Simulation summary

| Crystal | Space group | Case | Method | Remark | E<sub>f</sub> [eV] |
|---|---|---|---|---|---|
| InGa<sub>5</sub>P<sub>2</sub>As<sub>4</sub> | Cm, monoclinic | neutral In<sub>As</sub> defect (site 1 of 4), 36-atom host supercell, chemical potentials taken from the elemental phases | r²SCAN | doubtful | 2.44 |
| NaAlP2Se6 | - | neutral Al vacancy in a sheet, 40-atom cell, from the pure elements | SevenNet-0 (machine-learned potential) | - | 2.71 |
| cesium tribromocuprate(II) (CsCuBr<sub>3</sub>) | I4/mmm, tetragonal | neutral V<sub>Br</sub> defect (site 2 of 2), 30-atom host supercell, chemical potentials taken from the elemental phases | MACE-MPA-0+D3(BJ) (machine-learned potential) | - | 1.07 |
| Cd5ZnSTe5 | Pmm2 | neutral S interstitial, 24-atom cell, from the pure elements | SG4 | doubtful: it includes the strain energy of another functional's geometry | 0.71 |
| NiCu<sub>2</sub>Al | Cm, monoclinic | neutral V<sub>Al</sub> defect, 36-atom host supercell, chemical potentials taken from the elemental phases | GGA-PBEsol | - | 1.13 |
| NiCo2Te4 | I41/amd | neutral Co vacancy, 28-atom cell, from the pure elements | AM05 | doubtful: it includes the strain energy of another functional's geometry | 0.89 |
| HfZr<sub>2</sub>Ti<sub>2</sub>N<sub>5</sub> | I4mm, tetragonal | neutral V<sub>Ti</sub> defect (site 1 of 2), 50-atom host supercell, chemical potentials taken from the elemental phases | HSE | doubtful: it includes the strain energy of another functional's geometry | 1.80 |
| Co<sub>2</sub>ZnSn<sub>4</sub> | R-3m, rhombohedral | neutral Zn<sub>Sn</sub> defect (9-fold site), 28-atom host supercell, chemical potentials taken from the elemental phases | MACE-MPA-0 (machine-learned potential) | - | 0.47 |
| Ti5Te | Cmmm | neutral Ti vacancy (site 2 of 3), 36-atom cell, Ti-rich | GGA-PBEsol | - | 1.83 |
| MoFeNi<sub>14</sub> | P4/mmm, tetragonal | neutral V<sub>Ni</sub> defect (site 5 of 5), 32-atom host supercell, chemical potentials taken from the elemental phases | r²SCAN | doubtful | 1.67 |
| Pt2Cu3Al4 | P2/m | neutral B interstitial, 36-atom cell, from the pure elements | LDA | doubtful: it includes the strain energy of another functional's geometry | 0.49 |
| WPt<sub>14</sub>Pd | P4/mmm, tetragonal | neutral W<sub>Pt</sub> defect (site 2 of 5), 32-atom host supercell, chemical potentials taken from the elemental phases | PET-OMat-S (machine-learned potential) | - | -0.20 |